crystal; case; functional; remark; E(0/-1) − EV in terms of the 4H-SiC valence band edge [eV]; E(-1/-2) − EV in terms of the 4H-SiC valence band edge [eV]
near-interface C vacancy at nitrided SiO2 on the polar faces of 4H-SiC; 3.8 Å into the 4H-SiC from interface 1 (4H-SiC Si face (0001), SiO2 nitrided); DFT-HSE06; "one site in one model; a metastable level; this method missed its lab check"; 2.67; 2.49